* RuSbSc4 (space group P21/m): r²SCAN mean Sc Bader volume 13.8 Å^3, mean Ru Bader volume 33.2 Å^3, mean Sb Bader volume 39.0 Å^3
* Ni2Sb (space group P4/nmm): r²SCAN mean Ni Bader volume 11.8 Å^3, mean Sb Bader volume 19.3 Å^3
* Ir2GeSb (space group Pmc21): r²SCAN mean Ir Bader volume 19.4 Å^3, mean Ge Bader volume 13.7 Å^3, mean Sb Bader volume 17.3 Å^3
* HO5PU (space group Cmce): r2SCAN+U mean U Bader volume 16.1 Å^3, mean H Bader volume 2.5 Å^3, mean P Bader volume 2.8 Å^3, mean O Bader volume 15.5 Å^3